Computed values

## 4-atom Cu cluster on the bare IrO₂(110) surface, lowest flat-lying form
r2SCAN+rVV10 results
remark: the thin slab distorts
shortest Cu-Cu distance in the cluster: 2.44 Å
shortest interatomic distance to O in the surface: 1.94 Å
total Bader charge of the cluster: 1.65 e
cluster net spin magnetic moment from Hirshfeld analysis: 0.0 Bohr magnetons
cluster–support adhesion energy, E_adh (gas-phase cluster fixed in the adsorbed geometry as reference, positive for binding): 10.00 eV